formula & space group & case & functional & surface energy [J/m2] \\
\hline
zirconium platinum antimonide (Zr3Pt4Sb4) & I-42m, #121 & (1 0 3) facet & DFT (r2SCAN) & 1.5 \\
intermetallic GdPt2Sn (21-30) surface & P63/mmc, #194 & - & DFT (r2SCAN) & 1.3 \\
Ti2TcCo & Fm-3m & (211) surface & DFT (r2SCAN) & 2.9 \\
strontium gallium phosphide (Sr3Ga2P4) & C2/c, #15 & (0 0 1) facet & r2SCAN+rVV10 & 0.8 \\